Calculated properties

DFT-r2SCAN predicts that CuNi$_3$Sc$_2$Si$_4$ (space group No. 115) has a modulus of rigidity of 63.3 GPa, a modulus of elasticity of 167 GPa, a Poisson's ratio σ of 0.32, a D$_{calc}$ of 5.32 g/cm³, a bulk modulus of elasticity of 153 GPa and a universal elastic anisotropy index of 0.59.